First-principles data

an N vacancy with added O near the interface of Al2O3 on Al0.25Ga0.75N(0001), 1.5 Å into the Al0.25Ga0.75N from interface 1, the Ga face, (0001), of Al0.25Ga0.75N against Al2O3 / HSE06 hybrid DFT (remark: one site in one model) / total spin magnetic moment (q = -1): 0.00 Bohr magnetons / nearest-neighbor distance of the O atom, to Al, charge state -1: 1.757 angstrom / Q(O) from IAO analysis, charge state -1: -0.83 e
carbon interstitial near the heterointerface of an amorphous Al2O3 film on amorphous InGaZn4O7, 1.3 Å into the amorphous Al2O3 from interface 2, bonded to 2 O + 1 Zn at charge +2, bonded to 1 Al + 1 In + 2 O at charge 0 / HSE06 hybrid DFT (remark: one site in one model) / total spin magnetic moment (q = +1): 1 Bohr magnetons / nearest-neighbor distance of the C atom, to O, charge state +1: 1.359 angstrom / Q(C) from IAO analysis, charge state +1: 0.04 e / maximum on-site spin moment from Hirshfeld partitioning, on C, charge state +1: 0.45 Bohr magnetons
O interstitial close to the SiO2/Si(001) interface, 1.5% biaxially strained in tension, 0.5 Å into the Si from interface 1, bonded to 2 Si at charge 0 / HSE06 hybrid DFT (remark: one site in one model; the defect moves or rebonds away from this site) / total spin magnetic moment (q = 0): 0.00 Bohr magnetons / nearest-neighbor distance of the O atom, to Si, charge state 0: 1.613 angstrom / Q(O) from IAO analysis, charge state 0: -0.90 e
V_O–F complex near the a-HfO2/a-SiO2 interface, within non-crystalline HfO2, 5.5 Å from interface no. 1 / HSE06 hybrid DFT (remark: one site in one model) / total spin magnetic moment (q = +1): 0.00 Bohr magnetons / nearest-neighbor distance of the F atom, to Hf, charge state +1: 2.115 angstrom / Q(F) from IAO analysis, charge state +1: -0.47 e
phosphorus vacancy in the vicinity of the interface between a pseudomorphic In0.5Ga0.5P layer and GaAs(001), 0.7 Å into In0.5Ga0.5P from interface 1, local environment 3 Ga + 1 In / HSE06 hybrid DFT (remark: one site in one model) / total spin magnetic moment (q = 0): 1 Bohr magnetons / shortest distance between neighbouring atoms across the vacancy, Ga-In, charge state 0: 3.02 angstrom / maximum on-site spin moment from Hirshfeld partitioning, on Ga, charge state 0: 0.25 Bohr magnetons
V_C near the SiO2/4H-SiC(1-100) interface, 3.8 Å past interface 2 into 4H-SiC, position bonded to 4 silicon atoms / HSE06 hybrid DFT (remark: one site in one model) / total spin magnetic moment (q = -1): 1 Bohr magnetons / shortest Si–Si internuclear distance across the vacancy with defect charge q = -1: 2.51 angstrom / maximum on-site spin moment from Hirshfeld partitioning, on Si, charge state -1: 0.22 Bohr magnetons
vacant Ge site near the interface between a SiO2 layer and the underlying Si0.75Ge0.25(110) held at the in-plane lattice constant of Si, 2.9 Å into Si0.75Ge0.25 from interface 1, local environment 1 Ge + 3 Si / HSE06 hybrid DFT (remark: one site in one model) / total spin magnetic moment (q = -1): 1 Bohr magnetons / shortest distance between neighbouring atoms across the vacancy, Si-Ge, charge state -1: 2.73 angstrom / maximum on-site spin moment from Hirshfeld partitioning, on Si, charge state -1: 0.23 Bohr magnetons
one Cl atom on free-standing graphene with a divacancy whose 4 rim atoms are replaced by N, where it lands / HSE06-D3(BJ) on r2SCAN+rVV10 geometries / net spin moment: 1 Bohr magnetons